First-principles data

Formula	System	Functional	Remark	Bader charge of the reacting Ru atom at the transition state [e]	Bader charge of the reacting Hf atom at the transition state [e]	Bader charge of the reacting O atom at the transition state [e]
Ru (0001), bare	reaction Hf(OtBu)4 → Hf(OtBu)3* + OtBu* (Hf(OtBu)4 = tetrakis(tert-butoxo)hafnium) at a full inhibitor layer of (dimethylamino)trimethylsilane (bound by SiMe3(NMe2) → SiC5H14N* + ½ H2; 1.9 per nm²), less one molecule per cell,, supercell area of 1.57 nm²	r2SCAN+rVV10	an unconfirmed saddle	0.23	2.42	-1.09